DFT results

HSE predicts that a Se-on-Zn antisite defect (SeZn) in ordered ZnSe0.5S0.5 (P3m1, trigonal) (1b position, fractional coordinates 1/3, 2/3, 0.48) has a (+1/+2) double donor level above the valence band of 0.30 eV, a (+1/+2) double donor level below the conduction band of 2.36 eV, a (0/+1) donor level above the valence band of 0.71 eV, a (0/+1) donor level below the conduction band of 1.95 eV, a (-2/0) transition level above the valence band of 1.78 eV and a (-2/0) transition level below the conduction band of 0.88 eV.
r²SCAN predicts that the (001) surface of ordered CdSn0.5Si0.5P2 (I-4, tetragonal) (terminated by half a layer of P, with CdSn beneath, from the bulk band edges) has an electron affinity χ of 4.0 eV.
r²SCAN gives the (011) surface of Sr3Ga4 (Immm) (ending in half a plane of Sr over Sr and Ga) an E_surf of 0.8 J m-2.
r²SCAN+rVV10 with HSE06 band edges predicts that a missing Se atom (VSe) in Ag2CdGeTe2Se2 (C2, monoclinic) (in the growth limit that most favours this defect) (remark: further charges may be stable) has a formation energy for EF in the middle of the band gap of 1.49 eV.
r²SCAN+rVV10 with HSE06 band edges predicts that ordered Mg0.75Zn0.25Te (P-43m, cubic) has an EC − EF at the n-type dopability limit of 0.28 eV.
r²SCAN with HSE06 band edges predicts that Al on Si's site in chalcopyrite ZnSiP2 (I-42d) (in the growth that favours it most) has a defect formation energy of the 0 charge state for EF at the valence band edge of 1.08 eV and a defect formation energy of the -1 charge state for EF at the valence band edge of 1.12 eV.
r²SCAN gives the (001) surface of Rb4B9S9 (P-1, triclinic) (Rb-terminated, with S beneath) a calculated energy gap at the surface of 3.43 eV.
HSE gives the (112) surface of K2Na(NH2)3 (P42/m, tetragonal) (terminated by 2 H (out of NH4), with half a layer of K, NH2 (out of NH4) and N beneath, from the bulk band edges) an electron affinity χ of 0.9 eV.
r²SCAN gives Al and Ca on each other's sites in Ca2Al2O5 (Ima2) (charge: 0) an energy cost of swapping two nearby atoms of 3.57 eV.
CCSD(T) embedded in RPA+ predicts that N_i diffusion in indium monophosphide (InP) (zinc-blende, neutral charge state, unpaired electrons: 1) (remark: In r2SCAN, at the highest saddle, a mostly filled level lies 0.20 eV above the host's conduction edge, so with that method's gap the defect may not hold this charge there; The program warned of gap_may_close and lost_moment; The region's orbitals weren't clearly set apart from the rest in both structures, so the two regions may not be alike) has a barrier to long-range migration in 3D of 1.31 eV.
HSE predicts that Ag vacancy in 2H-AgCoO2 (P63/mmc) has a (-1/0) acceptor level above the valence band of 0.25 eV and a (-1/0) acceptor level below the conduction band of 2.51 eV.
DD-RSH-CAM gives Mg substituting for Bi (MgBi) in rhombohedral bismuth(III) iodide (R-3, rhombohedral) (remark: further charges may be stable) a (-1/+1) transition level above the valence band of 0.68 eV and a (-1/+1) transition level below the conduction band of 2.83 eV.
r²SCAN with HSE06 band edges gives a Ge-on-Ca antisite defect (GeCa) in calcium metagermanate (CaGeO3) (P-1, triclinic) (on the 2i (0.07, 0.43, 0.17) site) (remark: further charges may be stable) a ZPL for capture of a valence-band hole (initial charge state 0) of 2.82 eV, a reorganisation energy λ for hole capture by a centre of charge 0 of 1.30 eV, a mean energy of the phonons coupled to hole capture by a centre of charge 0 of 54 meV, a Huang–Rhys factor S (lower bound, hole capture, q = 0) of 24.3, a classical hole capture barrier (q = 0) of 0.44 eV and an emission maximum assuming radiative hole capture by a center of charge 0 of 1.51 eV.
HSE predicts that a missing As atom (VAs) in InGa2As3 (Cc, monoclinic) (site 4a: 0.36 0.41 0.11) (remark: further charges may be stable) has a (-1/+1) transition level above the valence band of 0.71 eV and a (-1/+1) transition level below the conduction band of 0.30 eV.
r²SCAN+rVV10 with HSE06 band edges predicts that a N-on-Br antisite defect (NBr) in zirconium nitride bromide (ZrNBr) (R-3m, rhombohedral) has a N_unpaired (q = +2) of 0.00, a N_unpaired (q = +1) of 1, a N_unpaired (q = 0) of 0.00 and a N_unpaired (q = -2) of 0.00.
r²SCAN+rVV10 with HSE06 band edges gives F on Se's site in orthorhombic Bi2Se3 (Pnma) (site 4c at 0.22 0.25 0.3, in the growth that favours it most) (remark: further charges may be stable) a defect formation energy of the +1 charge state for EF at the valence band edge of -0.49 eV and a defect formation energy of the -1 charge state for EF at the valence band edge of 2.45 eV.